First-principles data

| formula | symmetry | case | functional | remark | luminescence band maximum for radiative capture of a hole by the defect with charge -1 [eV] |
|---|---|---|---|---|---|
| β-Si3N4 | P63/m | Ti on Si's site | r2SCAN with HSE06 band edges | such peaks were too low in GaN; this method missed its lab check on levels | 3.15 |